Cleavage on the (111) plane of BN (F-43m) (cut between atomic planes 1.56 Å apart, with B outermost on one side and N on the other) was studied in r2SCAN+rVV10 on r2SCAN geometries (remark: not checked against measurements), where its rigid-block cohesive strength estimated at the separation of maximum traction in r2SCAN equals 101.4 GPa.